DFT results

SrTiO3 (perovskite, 4 f.u. cell, 1 La in place of Sr, 1 Al in place of Ti), (001) film, -3% biaxial misfit strain, most stable of the configurations tested, P2 phase, pseudocubic frame with a ≤ b, mechanically clamped single domain at 0 K by r²SCAN+rVV10 with PBEsol's Born charges and ε∞ (remark: this method missed its lab check; for one orientation of the dopants; r2SCAN+rVV10 missed a lab check of how strain shifts anatase's soft mode; omits the quantum motion that keeps real SrTiO3 non-polar) -> induced OOP polarization at 1 MV/cm (dielectrically softer sense) 9.15 μC/cm², stored energy density U (E = 1 MV/cm, out of plane, softer polarity) 4.24 J/cm³
perovskite polymorph of SrTiO3, (001) film at -0.5% biaxial strain, space group Cm, pseudocubic axes a ≤ b, single domain at 0 K and fixed strain by GGA-PBEsol (remark: the same calculation in r2SCAN+rVV10 missed its lab check; functionals disagree on whether it's polar; seems to include a switch that may be irreversible; the cell is polar, so this may be a frozen ferroelectric's response; its symmetry isn't settled; r2SCAN+rVV10 missed a lab check of how strain shifts anatase's soft mode; omits the quantum motion that keeps real SrTiO3 non-polar) -> induced OOP polarization at 1 MV/cm (dielectrically softer sense) 38.09 μC/cm², stored energy density U (E = 1 MV/cm, out of plane, softer polarity) 4.07 J/cm³